First-principles data

NiSi [Pnma, orthorhombic], zinc replacing silicon / GGA-PBEsol (remark: not checked against measurements) / formation energy relative to that of Zn's most stable site (extreme Ni-rich limit, where a native defect costs no energy) 0.00 eV / formation energy relative to that of Zn's most stable site (extreme Si-rich limit, where a native defect costs no energy) 1.14 eV / formation energy relative to that of Zn's most stable site (chemical potentials midway between their two extremes) 0.00 eV
NiAl [Pm-3m], Zn on Ni's site / RPBE (remark: not checked against measurements) / formation energy relative to that of Zn's most stable site (extreme Ni-rich limit, where a native defect costs no energy) 1.64 eV / formation energy relative to that of Zn's most stable site (extreme Al-rich limit, where a native defect costs no energy) 0.00 eV / formation energy relative to that of Zn's most stable site (chemical potentials midway between their two extremes) 0.74 eV
MoSi2 [I4/mmm, tetragonal], zinc replacing silicon / GGA-PBEsol (remark: not checked against measurements) / formation energy relative to that of Zn's most stable site (extreme Mo-rich limit, where a native defect costs no energy) 0.00 eV / formation energy relative to that of Zn's most stable site (extreme Si-rich limit, where a native defect costs no energy) 2.04 eV / formation energy relative to that of Zn's most stable site (chemical potentials midway between their two extremes) 0.00 eV
TiSi2 [Fddd], Zn on Ti's site, with a the shortest axis and c the longest / GGA-PBEsol (remark: not checked against measurements) / formation energy relative to that of Zn's most stable site (extreme Ti-rich limit, where a native defect costs no energy) 3.28 eV / formation energy relative to that of Zn's most stable site (extreme Si-rich limit, where a native defect costs no energy) 0.00 eV / formation energy relative to that of Zn's most stable site (chemical potentials midway between their two extremes) 0.63 eV
CoSi2 [Fm-3m], interstitial Zn / RPBE (remark: not checked against measurements) / formation energy relative to that of Zn's most stable site (extreme Co-rich limit, where a native defect costs no energy) 0.93 eV / formation energy relative to that of Zn's most stable site (extreme Si-rich limit, where a native defect costs no energy) 1.22 eV / formation energy relative to that of Zn's most stable site (chemical potentials midway between their two extremes) 0.77 eV
Al2Cu [I4/mcm, tetragonal], zinc replacing aluminum / r²SCAN (remark: not checked against measurements) / formation energy relative to that of Zn's most stable site (extreme Cu-rich limit, where a native defect costs no energy) 0.00 eV / formation energy relative to that of Zn's most stable site (extreme Al-rich limit, where a native defect costs no energy) 0.59 eV / formation energy relative to that of Zn's most stable site (chemical potentials midway between their two extremes) 0.00 eV
CoSi [P213, cubic], zinc replacing cobalt / r²SCAN (remark: not checked against measurements) / formation energy relative to that of Zn's most stable site (extreme Co-rich limit, where a native defect costs no energy) 2.78 eV / formation energy relative to that of Zn's most stable site (extreme Si-rich limit, where a native defect costs no energy) 0.00 eV / formation energy relative to that of Zn's most stable site (chemical potentials midway between their two extremes) 1.10 eV
ScAl3 [Pm-3m, cubic], zinc replacing aluminum / RPBE (remark: not checked against measurements) / formation energy relative to that of Zn's most stable site (extreme Al-rich limit, where a native defect costs no energy) 0.00 eV / formation energy relative to that of Zn's most stable site (extreme Sc-rich limit, where a native defect costs no energy) 0.00 eV / formation energy relative to that of Zn's most stable site (chemical potentials midway between their two extremes) 0.00 eV